Computed values

Task: estimate the DFT (r2SCAN) result for Co5Fe4Ge3O16 [C2].
Answer: net magnetic moment μ 0.96 μB per atom

Q: What does DFT (r2SCAN) give for CS2U3 [P-3m1] (remark: the magnetic order is undecided)?
A: The net magnetic moment μ is 0.00 μB per atom.

Task: estimate the DFT (r2SCAN) result for CLaNi4 [P6/mmm].
Answer: net magnetic moment μ 0.00 μB per atom

Q: What does DFT (PBE) give for Yb2Pt [Pa-3]?
A: The net magnetic moment μ is 0.00 μB per atom.